Calculated properties

bare Cu(111) surface, Cl atom (bonded to 3 Cu of the surface) of reacted WO2Cl2 (split into ClO2W (on Cu) and Cl (on Cu)), coverage 1.14 per nm² by r²SCAN+rVV10 (remark: other products may be lower) -> shortest adsorbate–surface Cl–Cu distance 2.33 Å, d_max(Cl–Cu) to the surface 2.39 Å, height relative to the topmost heavy atom of the surface before adsorption 1.9 Å